First-principles data

r²SCAN predicts that Ge$_{2}$Te$_{3}$ [C2] has a total magnetic moment per atom of 0.00 μB/atom.
r²SCAN gives Ba$_{2}$Nb$_{2}$TeO$_{10}$ [Pbca] a G-modulus of 45 GPa and a modulus of elasticity in tension of 115 GPa.
r²SCAN predicts that the (100) surface of Mn5Al [Cmmm] has a workfunction of 4.34 eV.
r²SCAN gives CaGe [Cmcm] a G-modulus of 38 GPa and a modulus of elasticity in tension of 92 GPa.